Simulation summary

DFT (r2SCAN) gives NbCu2Ag [P4/mmm, No. 123] (remark: doubtful) an intrinsic resistivity at 300 K of 26.0 micro-ohm cm.